DFT results

crystal & symmetry & case & functional & result \\
\hline
AgCu$_{2}$BiF$_{8}$ (silver copper bismuth fluoride) & I422, #97 & - & r2SCAN+rVV10 & largest spin moment on one atom 0.762 μB \\
Y$_{5}$Au$_{2}$Sb (yttrium gold antimonide) & I4/mcm, #140 & - & GGA-PBEsol & density of states within about 0.4 eV of the Fermi level 0.899 states/eV per atom \\
Hf$_{2}$CoGe$_{2}$ (hafnium cobalt germanide) & P4/mbm, #127 & (100)-oriented surface, 9.3-Å-thick slab & r²SCAN & surface energy 1.8 J/m2 \\
intermetallic La$_{2}$Pt$_{4}$Al$_{3}$Sn & P$\bar{4}$m2, #115 & neutral platinum vacancy (site 1 of 3), relative to the pure elements, supercell of 30 atoms & PET-OMAD-S (machine-learned potential) & defect formation energy 2.0 eV \\